## ordered Cd0.25Zn0.75Se0.25S0.25Te0.5 [#8]
LDA results
computed minimum direct band gap: 0.796 eV

## Ta2Zn4O9 [#165], (10-10)-plane biaxial strain: +1%
SevenNet-l3i5+D3(BJ) (machine-learned potential) results
V/N: 11 Å3/atom